First-principles data

Compound & Space group & Functional & Result \\
\hline
SrCa$_3$La$_2$Sb$_2$O$_{12}$ & P1, No. 1 & r2SCAN shifted to the HSE06 gap & long-wavelength refractive index 1.90; high-frequency relative permittivity 3.59; 589 nm refractive index 1.92; double refraction at long wavelengths 0.024; birefringence (λ = 589 nm) 0.025; Abbe number 46 \\
Mg3NiPd12 & P4/mmm & r²SCAN & volume 14.9 A^3/atom \\
HfRhIr$_2$ & P4/mmm, No. 123 & r²SCAN & compression modulus 280 GPa \\
Ba3Mn2RuO9 & R3m & r2SCAN+U & average Bader volume per Ba atom 22.0 Å^3; average Bader volume per Mn atom 6.6 Å^3; average Bader volume per Ru atom 10.4 Å^3; average Bader volume per O atom 12.3 Å^3 \\
C10H18O2 & P21 & r2SCAN+rVV10 & ΔE$_{hull}$ 89 meV atom⁻¹; E$_{coh}$ 4.44 eV atom⁻¹; mass density 1.23 g/cc \\
NH$_4$AsO$_2$ & P2$_1$/c, No. 14 & r2SCAN+rVV10 & electron occupation of the 4p subshell per arsenic atom 1.8; occupied As 4p band centre relative to the VBM -3.62 eV; electron occupation of the 2p subshell per oxygen atom 5.0; occupied O 2p band centre relative to the VBM -2.92 eV \\
PdSnSe3 & C2/m & r2SCAN+rVV10 & energy separation ΔE to the next valence band 0.40 eV \\
RaFeN$_3$ & Cmcm, No. 63 & r²SCAN & volume 16.0 A^3/atom \\
Mg$_6$NiAg$_2$ & P$\bar{6}$2m, No. 189 & r²SCAN & ρλ along the worst axis 13.6 ×10⁻¹⁶ Ω m² \\
InAl$_3$Te$_4$ & P6$_3$mc, No. 186 & r2SCAN+rVV10 shifted to the HSE06 gap & long-wavelength refractive index 2.80; high-frequency relative permittivity 7.83; 589 nm refractive index 3.14; double refraction at long wavelengths 0.107; birefringence (λ = 589 nm) 0.058; lowest photon energy with direct absorption coefficient α$_{dir}$ ≥ 1 μm⁻¹ 2.49 eV \\
AuAlS2 & C2/c & HSE & theoretical bandgap energy 3.61 eV \\
Y$_2$Ru$_2$CP$_2$ & C2/m, No. 12 & r²SCAN & CIELAB lightness L* 75; a* 0.00; yellowness (b*) 4; CIE 1976 a,b chroma 4 \\
Li4Er3TmS8 & R-3m & r²SCAN & conduction-band effective mass 0.50 mₑ \\
C12H8Cl2FeO4S8 & P-1 & r2SCAN+rVV10 & energy offset ΔE to the next same-spin valence band 0.67 eV \\
Ba$_4$Ag$_2$Zn & I4/mmm, No. 139 & r²SCAN & CIELAB lightness L* 66; a* -2; yellowness (b*) -5; CIE 1976 a,b chroma 5 \\
Nb4In2CN & P-3m1 & r²SCAN & N-site V$_{zz}$ -0.02 ×10²¹ V/m² \\
Rh$_5$Pd & Cmmm, No. 65 & r²SCAN & reflectance (λ = 450 nm) 78 %; reflectance (λ = 550 nm) 81 %; reflectance (λ = 633 nm) 83 %; reflectance (λ = 650 nm) 83 % \\
Mg$_2$Pt$_5$GaB$_2$ & P4/mbm, No. 127 & r²SCAN & Mg-site V$_{zz}$ 0.80 ×10²¹ V/m²; η$_Q$(Mg) 0.48; Mg quadrupolar coupling magnitude 3.85 MHz; highest NQR transition frequency for Mg 1.11 MHz; Ga-site V$_{zz}$ 1.96 ×10²¹ V/m²; η$_Q$(Ga) 0.00 \\
MgInGaO$_4$ & R3m, No. 160 & r2SCAN shifted to the HSE06 gap & refractive index perpendicular to the c axis at 589 nm 1.90; index of refraction for c-polarized light (589 nm) 1.87 \\
K$_4$Ac$_3$NpTe$_8$ & R$\bar{3}$m, No. 166 & r2SCAN+rVV10 & average Bader volume per K atom 22.8 Å^3; average Bader volume per Ac atom 27.6 Å^3; average Bader volume per Np atom 24.9 Å^3; average Bader volume per Te atom 54.7 Å^3 \\
Ba$_2$SiSe$_2$S$_2$ & P2$_1$/m, No. 11 & r2SCAN+rVV10 & conduction-band effective mass 1.00 mₑ \\
LiMgBr$_3$ & C2/m, No. 12 & r2SCAN+rVV10 & conduction-band effective mass 0.34 mₑ \\
Mg$_8$ZnIn$_2$ & Immm, No. 71 & r²SCAN & D(E$_F$) 0.31 per eV per atom \\
Y$_2$HfO$_5$ & Cmcm, No. 63 & r²SCAN & electron occupation of the 4d subshell per yttrium atom 1.2; occupied Y 4d band centre relative to the VBM -2.12 eV; electron occupation of the 5d subshell per hafnium atom 1.7; occupied Hf 5d band centre relative to the VBM -2.59 eV; electron occupation of the 2p subshell per oxygen atom 4.9; occupied O 2p band centre relative to the VBM -1.62 eV \\